First-principles data

CrPb (space group P21) by DFT-r2SCAN => computed band gap 0.0 eV
Al2Fe5 (space group R-3m) by DFT (LDA) => computed band gap 0.0 eV
Au5NiP (space group P4/mmm) by vdW-DF3-opt1 => computed band gap 0.0 eV
TaSiGe (space group P3112), -1.6% uniaxial strain along [0001] by DFT-HSE06 => computed band gap 0.0 eV; vs expt.: unstrained TaSiGe (phase not stated): band gap = 0 eV (metallic, no gap)
CoNb3 (space group P4/mmm), using the Nb3Ru cell parameters by AM05+SOC => computed band gap 0.0 eV
MoV3Nb2 (space group R-3m), ε_biax = -3% in the (0001) plane, all other strains zero by mBEEF => computed band gap 0.0 eV
C26H18Se2 (space group P-1), at 2 GPa by HSE06+D3(BJ) (remark: doubtful: the cell isn't fully relaxed) => computed band gap 2.5 eV
GaIn2Mg3Sr3 (space group P-62m) by DFT (LDA) => computed band gap 0.0 eV
L12 FeNi3, (111)-plane biaxial strain: +4.5% by DFT-HSE06 => computed band gap 0.0 eV
Lu2Pb2O5 (space group P4/mmm), using the Ba2Lu2O5 cell parameters by HISS+SOC => computed band gap 1.4 eV
Al8Ni2Nb (space group Immm), ε_biax = +4.5% in the (100) plane, all other strains zero by DFT-PBEsol => computed band gap 0.0 eV
LuLaMgO4 (space group Aem2) by PBE0@PBE => computed band gap 6.5 eV
D022-Al3Mg by DFT-HSE06 => computed band gap 0.0 eV
Al2InScCu4S4Se4 (space group C2), (100)-plane biaxial strain: +2% by DFT-HSE06 => computed band gap 2.0 eV
Ga2BP2As (space group I-4m2) by DFT-HSE06 => computed band gap 1.2 eV
Fe3Cd2Ge (space group R-3m) by PBEsol+DMFT => computed band gap 0.0 eV
UPO (space group P4/nmm) by DFT-HSE06 (remark: doubtful) => computed band gap 0.0 eV
FeRuCaP2 (space group I-4m2) by DFT-HSE06 => computed band gap 0.0 eV
LiLuCl4 (space group I41/a), -1.2% biaxial strain in the (100) plane by DFT-r2SCAN => computed band gap 5.2 eV
BiBa2Br (space group R-3m) by DD-RSH-CAM => computed band gap 1.6 eV
CaRb2Br2I2 (space group I4/mmm), using the Rb2CaCl2I2 cell parameters by DFT-PBEsol => computed band gap 4.1 eV
L12 TiPt3 (space group Pm-3m), -2% uniaxial strain along [110] by DFT-r2SCAN => computed band gap 0.0 eV
Ga5NP4 (space group Imm2) by DFT-HSE06 => computed band gap 1.1 eV
Br (bromine) (space group C2/m), at 4 GPa by vdW-DF3-opt1 => computed band gap 0.0 eV
Al2CuIr (space group Cmme), -1.6% axial strain in the [010] direction by DFT-r2SCAN => computed band gap 0.0 eV
AlAgBaF6 (space group P312), at 6 GPa by DFT-HSE06 => computed band gap 5.1 eV
GaFeO4 (space group I41md), (001)-plane biaxial strain: -1.6% by DFT-HSE06 => computed band gap 0.8 eV
Cs3H2F (space group Cmcm) by WC => computed band gap 2.6 eV
CsHI2 (space group I4/mcm), -1% axial strain in the [100] direction by RS-DDH => computed band gap 5.9 eV
Co4InSn2Sb (space group I4/mmm) by DFT-PBEsol => computed band gap 0.0 eV
NaAuTeSe2 (space group C2/c) by DFT-HSE06 => computed band gap 1.2 eV
CaPb2NSb (space group P4/mmm) by DFT-PBEsol => computed band gap 0.0 eV